[r²SCAN] Sn4Zn4La3 [#71]: ⟨q_Bader⟩(La) = 1.43 e, ⟨q_Bader⟩(Zn) = -0.27 e, ⟨q_Bader⟩(Sn) = -0.81 e